First-principles data

HfZrO₄ [Cmmm], argon at an interstitial site / r2SCAN / QTAIM charge of the Ar atom with the defect in the 0 charge state -0.04 e
amorphous In-Ga-O with In:Ga = 1:5, O atom (bonded to 3 Ga; 2.50 Å from the defect) at interstitial H (charge -1; as H on metal; nearest metals Ga at 1.6 Å, Ga at 2.3 Å, Ga at 2.4 Å, Ga at 2.9 Å and In at 3.2 Å) / r2SCAN (remark: not checked against measurements; a learned potential made the glass; usually not the lowest form at this charge; without the cell's charged background, about 0.2 eV higher per unit of positive charge; with the core hole its sign may differ) / O 1s BE shift (initial state only) vs. mean O BE of the defect-free film -0.12 eV / change in the atom's initial-state O 1s binding energy on introducing the defect 0.09 eV